Computed values

Formula, Space group, System, Method, Result, expt.
Sr₂Pt₂Cd, "Immm, orthorhombic", -, r²SCAN, plasma frequency 4.66 eV; square root of the mean-square Fermi velocity 6.82 ×10⁵ m/s; λ × ρ0 16.3 ×10⁻¹⁶ Ω m²; smallest principal plasma frequency 3.71 eV; maximum plasma energy ħω_p 5.11 eV; resistivity scaling figure of merit ρλ for the best axis 13.4 ×10⁻¹⁶ Ω m², -
Sr3Ni2Cu2P4, P-3m1, -, r²SCAN, ε1 at 633 nm 2.5; ε″(633 nm) 7.8, -
CrPd₁₂Au₃, "P4/mmm, tetragonal", -, r²SCAN, volume per atom 15.3 Å³ per atom, -
Ba₆IrTe₂I₃, "C2/m, monoclinic", -, r²SCAN+rVV10, zz component of the Te electric-field-gradient tensor in its principal axis system 1.88 ×10²¹ V/m²; ηQ(Te) 0.31, -
Rb₂SrMnI₆, "R-3, rhombohedral", -, r²SCAN+U+rVV10, VB1–VB2 splitting in the spin channel of the VBM 0.00 eV, -
Y₅Ga₂Sb, "I4/mcm, tetragonal", -, r²SCAN, number of electrons per f.u. not assigned to any atom 0.26, -
Ba₂Pt₆GaAs, "R-3m, rhombohedral", -, r²SCAN, formation energy -0.78 eV per atom, -
Ba3SrTi4O12, I4mm, -, r²SCAN shifted to the HSE06 gap, n(E ⊥ c) at 589 nm 2.33; refractive index nc at 589 nm 2.27, -
YAgSn₂Se₄, "P2/m, monoclinic", -, r²SCAN+rVV10, per-atom electron population of the occupied Ag(4d) states 9.9; occupied Ag 4d band center relative to the valence band maximum -3.96 eV; per-atom electron population of the occupied Y(4d) states 1.8; per-atom electron population of the occupied Sn(5s) states 1.9; occupied Sn 5s band center relative to the valence band maximum -6.27 eV; per-atom electron population of the occupied Sn(5p) states 1.7, -
Ag₄Ni₂F₉, "C2/c, monoclinic", -, r²SCAN+U, average Bader volume of Ag 18.2 Å³; average Bader volume of Ni 9.0 Å³; average Bader volume of F 13.3 Å³, -
RbAuPaTe₃, "Cmcm, orthorhombic", -, r²SCAN+rVV10, Pa-projected spin moment magnitude from a calculation with spin-orbit coupling 0.98 μ_B, -
CH7F5N4Zr, Pnma, -, r²SCAN+rVV10, electron effective mass m* 16.00 m₀, -
Nb₃Co₄Ga₂, "P-3m1, trigonal", -, r²SCAN, ε1 at 633 nm 17; ε″(633 nm) 31, -
VCr₅Si₂, "P-4m2, tetragonal", -, r²SCAN, logarithmic derivative of the magnetic moment with respect to volume 15.7; modulus of hydrostatic compression 171 GPa, -
Ca₃Ga₂Si₃, "Cmcm, orthorhombic", -, r²SCAN, ε2^inter(3 eV) 15; ε2^inter(5 eV) 7.1, -
NbCo₆Al₅, "Cmmm, orthorhombic", -, r²SCAN, logarithmic derivative of the magnetic moment with respect to volume 2.30; modulus of hydrostatic compression 178 GPa, -
calcium zirconate (CaZrO₃), "I4/mcm, tetragonal", -, r²SCAN shifted to the HSE06 gap, n(E ⊥ c) at 589 nm 2.01; refractive index nc at 589 nm 2.04, "CaZrO3 (orthorhombic perovskite, Pnma): refractive index = 2.06 (at 589 nm, greatest principal value), refractive index = 2.05 (at 589 nm, least principal value)"
Fr₃VBr₆, "R-3c, rhombohedral", -, r²SCAN+U+rVV10, energy above the convex hull 48 meV per atom; density 4.70 g/cc; heat of formation with spin-orbit effects included -1.618 eV per atom, -
K₂ScNp₃O₁₂, "R-3m, rhombohedral", -, r²SCAN, total magnetic moment per atom 0.00 μ_B/atom, -
C₄H₇InO₅, "Cmcm, orthorhombic", -, HSE06, computed Eg (direct) 6.43 eV; computed band gap including spin-orbit coupling 6.27 eV, -
Nb₂Rh₃Ir₃, "Pmmm, orthorhombic", 193Ir Mössbauer spectroscopy, r²SCAN, ⟨δ⟩ relative to Ir metal 0.85 mm/s, -
PdAgAu2, Fm-3m, -, r²SCAN, plasma frequency 6.75 eV; square root of the mean-square Fermi velocity 10.5 ×10⁵ m/s; λ × ρ0 11.5 ×10⁻¹⁶ Ω m², -
K₂InNpCl₆, "C2/m, monoclinic", -, r²SCAN+U, formation energy -2.03 eV per atom, -
Pd₅Au₂Sn, "I4/mmm, tetragonal", -, r²SCAN, N(EF) including spin-orbit coupling 0.19 per eV per atom, -